Computed values

| compound | space group | case | method | remark | result |
|---|---|---|---|---|---|
| AgLa$_2$Si (010) surface | P2$_1$/m, #11 | 8.8 Å film | DFT (LDA) | - | DOS near E$_F$ (about ±0.2 eV) 1.089 states/eV per atom |
| Ag$_3$MgCa$_2$ (10$\bar{1}$0) surface | P$\bar{3}$m1, #164 | 4.3 Å film | BEEF-vdW | - | DOS near E$_F$ (about ±0.2 eV) 0.473 states/eV per atom |
| TaW3 | - | (010) film, about 9 Å thick ({110} on the underlying cubic axes), with Ti for the outermost Ta | DFT-HSE06 | - | DOS near E$_F$ (about ±0.2 eV) 0.624 states/eV per atom |
| ZnCaBa | C2/m, #12 | - | SCAN+rVV10 | - | DOS near E$_F$ (about ±0.2 eV) 1.132 states/eV per atom |
| Cu$_5$Rh | - | (010)-cut slab, about 7 Å thick, with Ni for the outermost Cu | DFT-r2SCAN | - | DOS near E$_F$ (about ±0.2 eV) 0.879 states/eV per atom; electron spin polarization in an energy window around E$_F$ -64.16 %; maximum site-projected spin moment 0.955 Bohr magnetons |
| Au$_3$Sr (11$\bar{2}$0) surface | R$\bar{3}$m, #166 | 7.0 Å film | AM05 | - | DOS near E$_F$ (about ±0.2 eV) 0.288 states/eV per atom |
| SrCaInN | Cmcm | (001) surface, 7.4 Å film | DFT (LDA) | - | DOS near E$_F$ (about ±0.2 eV) 0.480 states/eV per atom |
| FeRuTi$_6$ | - | (100)-cut slab, about 11 Å thick ({110} on the underlying tetragonal axes), with Mn for the outermost Fe | AM05 | - | DOS near E$_F$ (about ±0.2 eV) 1.166 states/eV per atom |
| Ru2CuAl3 | Pmma | (001) surface, 12.6 Å film | r2SCAN+SOC | - | DOS near E$_F$ (about ±0.2 eV) 0.594 states/eV per atom |
| Ga$_3$Pd$_2$Mg$_2$ (001) surface | C2/m, #12 | 18.6 Å film | WC | - | DOS near E$_F$ (about ±0.2 eV) 0.336 states/eV per atom |
| Pt3Pd2Cu | P-3m1 | (10-10) surface, 9.4 Å film | DFT-r2SCAN | - | DOS near E$_F$ (about ±0.2 eV) 1.457 states/eV per atom |
| Zn$_2$ZrSb | I$\bar{4}$m2, #119 | - | DFT-PBEsol | - | DOS near E$_F$ (about ±0.2 eV) 0.374 states/eV per atom; ⟨v$_F$⟩ 5.104 10⁵ m/s; polycrystalline shear modulus in the Voigt-Reuss-Hill approximation 67.12 GPa; VRH-averaged elastic modulus E 166.1 GPa; C$_{11}$ 162.4 GPa; C$_{12}$ 96.86 GPa |
| InFeZr$_2$ | P4/mmm, #123 | - | DFT (LDA) | - | DOS near E$_F$ (about ±0.2 eV) 0.926 states/eV per atom; electron spin polarization in an energy window around E$_F$ 27.65 %; maximum site-projected spin moment 0.685 Bohr magnetons |
| Heusler Ru$_2$TiSi (110) surface | - | 14.7 Å film | optB88-vdW | - | DOS near E$_F$ (about ±0.2 eV) 0.297 states/eV per atom |
| AlPd$_2$Y$_2$ | P4/mbm, #127 | - | SCAN+rVV10 | - | DOS near E$_F$ (about ±0.2 eV) 0.595 states/eV per atom |
| IrTaCa (100) surface | P4/nmm, #129 | 6.7 Å film | BEEF-vdW | - | DOS near E$_F$ (about ±0.2 eV) 1.284 states/eV per atom |
| HfRhPdSn | F-43m | - | DFT-PBEsol | - | DOS near E$_F$ (about ±0.2 eV) 0.575 states/eV per atom; ⟨v$_F$⟩ 3.888 10⁵ m/s |
| V2Mo5 | C2/m | - | BEEF-vdW | - | DOS near E$_F$ (about ±0.2 eV) 0.578 states/eV per atom |
| Cu$_9$Ag (110) surface | Pmmm, #47 | 8.3 Å film | WC | doubtful | DOS near E$_F$ (about ±0.2 eV) 0.364 states/eV per atom |
| AgNiCo$_2$ (110) surface | P4mm, #99 | 5.5 Å film | DFT-PBEsol | - | DOS near E$_F$ (about ±0.2 eV) 1.116 states/eV per atom; electron spin polarization in an energy window around E$_F$ -72.26 %; maximum site-projected spin moment 1.839 Bohr magnetons |
| IrY$_2$Ge (100) surface | P2$_1$/m, #11 | 10.7 Å film | DFT-r2SCAN | - | DOS near E$_F$ (about ±0.2 eV) 0.779 states/eV per atom |
| Al$_7$Ta$_6$ | - | (10$\bar{1}$1)-cut slab, about 13 Å thick, with Ge for the outermost Al | HISS | - | DOS near E$_F$ (about ±0.2 eV) 0.438 states/eV per atom |
| AlPt$_5$ | P$\bar{6}$2m, #189 | - | DFT-PBEsol | - | DOS near E$_F$ (about ±0.2 eV) 0.949 states/eV per atom; polycrystalline shear modulus in the Voigt-Reuss-Hill approximation 60.46 GPa; VRH-averaged elastic modulus E 168.3 GPa; C$_{11}$ 351.1 GPa; C$_{12}$ 223.5 GPa; C$_{13}$ 204.8 GPa |
| CoCu2Al3 | P3m1 | (11-20) surface, 4.1 Å film | DFT-r2SCAN | - | DOS near E$_F$ (about ±0.2 eV) 0.376 states/eV per atom; electron spin polarization in an energy window around E$_F$ -6.28 %; maximum site-projected spin moment 1.732 Bohr magnetons |